First-principles data

With HSE06-D3(BJ)//r²SCAN+rVV10, we obtain for TiI4 adsorbed on a-SiO₂ (4.1 OH/nm²) (1.45 nm² cell) (remark: not checked against measurements; one patch of a glass that a learned potential made; the slab has a lower form) an adsorption energy for molecular (undissociated) adsorption, negative if favorable of -1.07 eV.
With rev-vdW-DF2//r²SCAN+rVV10, we obtain for bis(ethylbenzene)molybdenum adsorbed on a full inhibitor layer of acetylacetone (enol) (bound by Hacac → C5H7O2* + ½ H2; 2.7 per nm²), less one molecule per cell, on bare W(110) (1.48 nm² cell) (remark: not checked against measurements) an adsorption energy for molecular (undissociated) adsorption, negative if favorable of -0.70 eV.
With HSE06-D3(BJ)//r²SCAN+rVV10, we obtain for tetrakis(ethylmethylamido)hafnium adsorbed on a full inhibitor layer of butanal (bound by butanal → C4H8O*; 0.9 per nm²) on amorphous Si3N4 with 4.3 NH2 and 4.3 NH per nm² (1.16 nm² cell) (remark: not checked against measurements; crowded by its periodic images; one patch of a glass that a learned potential made; the slab has a lower form) an adsorption energy for molecular (undissociated) adsorption, negative if favorable of -1.42 eV.
Calculations on dichlorodimethylsilane adsorbed on Ru(0001) (clean surface) (1.01 nm² cell) with optB88-vdW//r²SCAN+rVV10 (remark: not checked against measurements) yield an adsorption energy for molecular (undissociated) adsorption, negative if favorable of -0.73 eV.
With rev-vdW-DF2//r²SCAN+rVV10, we obtain for H2 adsorbed on a full inhibitor layer of aniline (bound by aniline + OH* → C6H6N* + H2O; 4.2 per nm²) on a-HfO₂ (6.7 OH/nm²) (1.19 nm² cell) (remark: r2SCAN+rVV10 missed its lab check on layers' densities and losses; one patch of a glass that a learned potential made) an adsorption energy for molecular (undissociated) adsorption, negative if favorable of -0.01 eV.
With rev-vdW-DF2//r²SCAN+rVV10, we obtain for HfCl4 adsorbed on a full inhibitor layer of acetic acid (bound by AcOH → C2H3O* + O* + ½ H2; 3.9 per nm²), less one molecule per cell, on bare Mo(110) (1.54 nm² cell) (remark: not checked against measurements) an adsorption energy for molecular (undissociated) adsorption, negative if favorable of -2.20 eV.